DFT results

Formula; Space group; Functional; Result
CuI2Cl; P21/m; HSE06 hybrid DFT; "calculated smallest direct gap 1.83 eV; calculated band gap with SOC 1.43 eV; calculated direct gap Eg,dir with spin-orbit coupling included 1.71 eV"
ZrSc₂Ag₂S₆; P-31m, #162; r2SCAN meta-GGA; "mean Bader effective charge QB of Ag 0.52 e; mean Bader effective charge QB of Sc 1.85 e; mean Bader effective charge QB of Zr 2.19 e; mean Bader effective charge QB of S -1.15 e"
CuAl2O4; Fd-3m; r2SCAN meta-GGA; "interband ε2 at 0.5 eV 3.0; interband ε2 at 0.75 eV 3.5; interband ε2 at 1 eV 3.3; interband ε2 at 1.25 eV 2.9; interband ε2 at 1.5 eV 0.37; interband ε2 at 2 eV 0.64"
CaAgGa; Pnma; r2SCAN meta-GGA; "real part of the dielectric function at 633 nm -4.6; Im(ε) at 633 nm 19"
CoHfAs; Pnma, #62; r2SCAN meta-GGA; "Co quadrupolar coupling constant CQ (absolute value) 17.4 MHz; Co NQR frequency ν_NQR (highest line) 3.71 MHz; electric field gradient Vzz at As 6.35 ×10²¹ V/m²; arsenic electric field gradient (EFG) asymmetry parameter 0.05; As quadrupolar coupling constant CQ (absolute value) 47.8 MHz; As NQR frequency ν_NQR (highest line) 23.9 MHz"
Cr₄CeSe₈; R-3m, #166; r2SCAN meta-GGA; net magnetization 0.92 μ_B/atom
X2-Y2SiO5; C2/c; r2SCAN meta-GGA; "c-axis hole effective mass 1.5 mₑ; hole effective mass along [010] 19 mₑ"
RuNiBi₂O₈; Cmmm, #65; r2SCAN+U shifted to the HSE06 gap; "refractive index extrapolated to infinite wavelength 3.26; high-frequency dielectric constant 10.6; index of refraction at 589 nm 2.64; double refraction at long wavelengths 0.868; Δn(589 nm) 1.208; optical absorption edge at 1 μm⁻¹ (direct transitions only) 1.17 eV"
defect zincblende Si₃P₄; -; r2SCAN meta-GGA; "average Bader volume per Si atom 9.3 Å3; average Bader volume per P atom 25.8 Å3"
Au2AgSn; Pmmn; r2SCAN meta-GGA; "reflectance at 450 nm 70 %; reflectance at 550 nm 70 %; reflectance at 633 nm 70 %; reflectance at 650 nm 70 %"
Ba5PbP2; I4/mcm; r2SCAN+rVV10; "mean Bader effective charge QB of Ba 1.17 e; mean Bader effective charge QB of Pb -2.17 e; mean Bader effective charge QB of P -1.85 e"
Pb₃O₂I₂; Pnma, #62; r2SCAN+rVV10; "hole effective mass along [010] 0.92 mₑ; c-axis hole effective mass 1.9 mₑ; m*h,a 3.1 mₑ"
Rh₂Ca₆N; P2₁/c, #14; r2SCAN meta-GGA; "average Bader volume per Ca atom 16.8 Å3; average Bader volume per Rh atom 52.7 Å3; average Bader volume per N atom 19.6 Å3"
IrCaGeSi₂; I4mm, #107; r2SCAN meta-GGA; "unscreened Drude plasma energy 4.24 eV; minimum Drude plasma frequency over polarization directions 4.04 eV; lowest bulk plasmon energy 17.46 eV; localized surface plasmon resonance quality factor −ε1/ε2 at 633 nm 0.42; solar absorptance αs (opaque) 40 %; T_vis of a 10 nm film 30 %"
Ti4Co2Pt3; P-3m1; r2SCAN meta-GGA; "magnetization 0.32 T; DOS spin polarization at EF 23 %"
ordered Cd₀.₅Zn₀.₅Cl₂; C2/m, #12; r2SCAN+rVV10; "conduction-band mass along the layers 0.36 mₑ; density of states effective mass for electrons 0.38 mₑ; NC (300 K) 5.9e+18 cm^-3; energy of the next conduction band above the lowest one 0.75 eV; hole effective mass 2.2 mₑ; in-plane effective mass of holes 1.7 mₑ"
La₃P₂Se; Immm, #71; r2SCAN+rVV10; electronic DOS at the Fermi energy 0.30 per eV per atom
K₃MoO₇P; C2/m, #12; r2SCAN meta-GGA; me* 6.70 mₑ
Mn₅(HAsO₄)₂(AsO₄)₂·4H₂O; C2/c, #15; r2SCAN+U; "density of states effective mass for electrons 0.28 mₑ; NC (300 K) 3.7e+18 cm^-3; energy offset of the next same-spin conduction band 1.38 eV; energy of the opposite-spin conduction band minimum above the CBM 0.08 eV; valence-band density-of-states effective mass 13 mₑ; Nv at 300 K 1.2e+21 cm^-3"
CuNiCaAs₂; I-4m2, #119; r2SCAN meta-GGA; "electric field gradient Vzz at Ca -0.39 ×10²¹ V/m²; calcium electric field gradient (EFG) asymmetry parameter 0.00; Ca quadrupolar coupling constant CQ (absolute value) 0.381 MHz; Ca NQR frequency ν_NQR (highest line) 0.082 MHz; electric field gradient Vzz at Ni 1.39 ×10²¹ V/m²; nickel electric field gradient (EFG) asymmetry parameter 0.00"
PdRhSrP₂; I-4m2, #119; r2SCAN meta-GGA; "interband ε2 at 3 eV 11; interband ε2 at 5 eV 6.3"
RbBrF2; R-3m; r2SCAN meta-GGA; me* 1.20 mₑ
Nb2Ni2In; P42/mnm; r2SCAN meta-GGA; ρλ figure of merit along the worst transport axis 38.5 ×10⁻¹⁶ Ω m²
MnNa₃F₇; Cm, #8; HSE06 hybrid DFT; calculated smallest direct gap 3.50 eV